Calculated properties

crystal & system & theory & work function [eV] \\
\hline
HfS6Sn2 & In_Sn in a sheet, 1/8 substitution & PBEsol & 6.8 \\